First-principles data

According to transition-state theory on optB88-vdW//r²SCAN+rVV10, (diisopropylamino)silane adsorbed on amorphous SiO2 with 4.1 OH per nm² (1.45 nm² cell, gas at 10 Pa) (remark: not checked against measurements; one patch of a glass that a learned potential made; the reference surface relaxed to a lower form; the slab has a lower form) has a lg θeq for molecular adsorption at 250 °C, with no reactions considered of -2.7.